Calculated properties

trigonal CdZn2Te2Se in P3m1
functional: DFT (PBE)
CdZn2Se3–CdZn2Te3 mixing energy (P3m1 endmembers as reference): 27.99 meV per atom